aluminum nitride, (H(i) + B(Al)) complex, charge 0, spin 1/2, about Cs symmetry, nucleus: Al with 4 N at 1.87 to 1.90 Å, 4.78 Å from the atom with the most spin, mean of 2 alike by r2SCAN on HSE06 geometries (remark: this charge is never the stable one) -> ²⁷Al quadrupolar coupling constant 2.08 MHz, net unpaired spin inside the atomic Voronoi polyhedron 0.004 electrons